According to HSE06 on r2SCAN geometries, an O atom (bonded to 1 In, 1 Ga and 1 Zn; to 2 In, 1 Ga and 1 Zn without the defect; 3.58 Å from the defect) at interstitial H (charge -1; as a hydroxyl; nearest metals Ga at 2.4 Å, In at 2.6 Å, Ga at 2.7 Å, Ga at 2.9 Å and Zn at 3.1 Å) in amorphous InGaZnO4 (cooled at 3 K/ps) (remark: such values missed their lab check; a learned potential made the glass; metals trap two of the electrons, and in HSE06 such forms are almost never as stable as charge +1) has a quadrupole coupling C_Q of ¹⁷O of 5.25 MHz.
At the LAK on r2SCAN geometries level, an O atom (bonded to 1 In and 2 Ga; 3.74 Å from the defect) at an O vacancy (charge +2; the missing O was bonded to 2 Ga and 1 Zn; nearest metals Zn at 2.1 Å, Ga at 2.7 Å, Ga at 2.9 Å, Ga at 3.3 Å and Ga at 3.3 Å) in a-InGaZnO (In:Ga:Zn = 1:2:1) (remark: such values missed their lab check; a learned potential made the glass; includes a lasting rearrangement of the glass) shows a quadrupole coupling C_Q of ¹⁷O of 5.23 MHz.
According to r2SCAN, an O atom (bonded to 2 In and 1 Ga; 2.99 Å from the defect) at interstitial H (charge -1; as H on metal; nearest metals Ga at 1.7 Å, In at 2.0 Å, In at 2.7 Å, Ga at 3.0 Å and In at 3.6 Å) in indium gallium oxide (amorphous, 1 In per 1 Ga) (remark: such values missed their lab check; a learned potential made the glass; usually not the lowest form at this charge; the sign means little, as η is near 1) has a quadrupole coupling C_Q of ¹⁷O of -4.86 MHz and a field-gradient asymmetry η of 0.94.
At the r2SCAN level, an O atom (bonded to 3 Ga; 2.85 Å from the defect) at an O vacancy (charge 0; the missing O was bonded to 4 Ga; nearest metals Ga at 1.8 Å, Ga at 2.1 Å, Ga at 2.3 Å, Ga at 2.3 Å and Ga at 3.2 Å) in indium gallium oxide (amorphous, 1 In per 2 Ga) (remark: such values missed their lab check; a learned potential made the glass) shows a quadrupole coupling C_Q of ¹⁷O of 6.97 MHz and a field-gradient asymmetry η of 0.55.
According to LAK on r2SCAN geometries, an O atom (neighbours Zn at 2.00 Å (which has 3 O), In at 2.06 Å (5 O), In at 2.11 Å (5 O); 2.92 Å from the defect) at an O vacancy (charge 0; the missing O was bonded to 3 In and 1 Zn; nearest metals Zn at 1.8 Å, In at 1.9 Å, In at 2.1 Å, In at 2.2 Å and In at 3.6 Å) in a-InGaZnO (In:Ga:Zn = 2:1:1) (remark: such values missed their lab check; a learned potential made the glass; includes a lasting rearrangement of the glass) has a quadrupole coupling C_Q of ¹⁷O of 3.06 MHz and a field-gradient asymmetry η of 0.43.
At the LAK on r2SCAN geometries level, an O atom (bonded to 1 In, 1 Ga and 1 Zn at 1.83 to 2.11 Å) in a-InGaZnO (In:Ga:Zn = 1:1:2) (defect-free, melt-quenched sample 5) (remark: such values missed their lab check; a learned potential made the glass) shows a quadrupole coupling C_Q of ¹⁷O of 3.99 MHz.
At the HSE06 on r2SCAN geometries level, an O atom (bonded to 3 Ga; 2.52 Å from the defect) at an O vacancy holding two H (charge +2; as one H on metal and a hydroxyl; the missing O was bonded to 3 Ga; nearest metals Ga at 2.0 Å, Ga at 2.2 Å, Ga at 2.6 Å, Ga at 3.2 Å and Ga at 3.4 Å) in indium gallium oxide (amorphous, 1 In per 5 Ga) (remark: such values missed their lab check; a learned potential made the glass) shows a quadrupole coupling C_Q of ¹⁷O of 5.87 MHz.
According to r2SCAN, an O atom (bonded to 3 Ga at 1.84 to 1.92 Å) (the 2nd highest in coupling of 3 such) in am-Ga2O3 (defect-free, melt-quenched sample 4) (remark: such values missed their lab check; a learned potential made the glass) has a quadrupole coupling C_Q of ¹⁷O of 4.04 MHz and a field-gradient asymmetry η of 0.44.
At the LAK on r2SCAN geometries level, an O atom (bonded to 2 In and 2 Ga; to 1 In and 3 Ga without the defect; 3.93 Å from the defect) at interstitial H (charge +1; as a hydroxyl; nearest metals Ga at 2.3 Å, Zn at 2.4 Å, Ga at 2.8 Å, In at 3.1 Å and Zn at 3.2 Å) in a-InGaZnO (In:Ga:Zn = 4:2:3) (remark: such values missed their lab check; a learned potential made the glass) shows a quadrupole coupling C_Q of ¹⁷O of -2.86 MHz.
At the LAK on r2SCAN geometries level, an O atom (bonded to 2 In, 1 Ga and 1 Zn at 1.84 to 2.32 Å) in a-InGaZnO (In:Ga:Zn = 3:1:1) (defect-free, melt-quenched sample 3) (remark: such values missed their lab check; a learned potential made the glass) shows a quadrupole coupling C_Q of ¹⁷O of -2.64 MHz.
According to LAK on r2SCAN geometries, an O atom (bonded to 1 Ga and 3 Zn; 3.56 Å from the defect) at interstitial H (charge -1; as H on metal; nearest metals Zn at 1.6 Å, Zn at 2.7 Å, Zn at 2.8 Å, Zn at 3.0 Å and Zn at 3.2 Å) in gallium zinc oxide (amorphous, 1 Ga per 5 Zn) (remark: such values missed their lab check; a learned potential made the glass; usually not the lowest form at this charge; includes a lasting rearrangement of the glass) has a quadrupole coupling C_Q of ¹⁷O of -2.50 MHz.
According to HSE06 on r2SCAN geometries, an O atom (bonded to 2 In and 1 Zn; 3.77 Å from the defect) at interstitial H (charge +1; as a hydroxyl; nearest metals Ga at 2.4 Å, Ga at 2.7 Å, In at 2.8 Å, Ga at 3.1 Å and Ga at 3.4 Å) in a-InGaZnO (In:Ga:Zn = 3:2:1) (remark: such values missed their lab check; a learned potential made the glass) has a quadrupole coupling C_Q of ¹⁷O of 6.54 MHz.